Calculated properties

zincite (ZnO), O-site N adjacent to O-site N, charge state -1, Cs symmetry by HSE06 at r²SCAN's lattice -> mean N–Zn distance over 4 neighbors of the defect N with the shorter nearest-Zn distance 1.947 angstrom, average distance to 4 neighbouring Zn atoms from the defect N whose closest Zn is further away 1.941 angstrom